Simulation summary

r2SCAN gives Al4Ir3MgLa2 (#115) (remark: elastically unstable) a C11 of 110 GPa, a C12 of 118 GPa, a C13 of 102 GPa, a C33 of 145 GPa, a C44 of 44.1 GPa and a C66 of 17.9 GPa.